Compound; Space group; Functional; Shear modulus [GPa]; Young's modulus [GPa]
Ta₃NbNi₂; #42; DFT (r2SCAN); 90; 238
LiMg₇Hg₇MoSe₈S₈; #6; r²SCAN+rVV10; 11; 32
ScGeTe₃; #162; r²SCAN+rVV10; 17; 42
Ge₁₂Si₁₁; #223; r²SCAN+rVV10; 47; 117
Na2PbSn(SO4)3; P213; DFT (r2SCAN); 20; 51
LuHf₂Ta₄N₈; #10; DFT-PBEsol; 163; 400
NaSr₄GaAs₂Te₃; #66; r²SCAN+rVV10; 23; 58
TiVMoN₃; #174; DFT (r2SCAN); 178; 442
Na₂Pt₈P; #38; DFT (r2SCAN); 51; 139
MoIrPd; #10; DFT (r2SCAN); 120; 313
V₂W; #139; DFT (r2SCAN); 31; 88
Mg₂WMoN₄; #6; DFT (r2SCAN); 145; 362
Li₂TiN₂; #164; r²SCAN+D4; 131; 301
Nd₈V₇SiO₃₂; #23; DFT (r2SCAN); 42; 113
ScTc₂; #227; DFT (r2SCAN); 32.5; 92.6
Sc₁₀Zr₅Ru₁₀Ag₉Si; #79; DFT (r2SCAN); 61; 160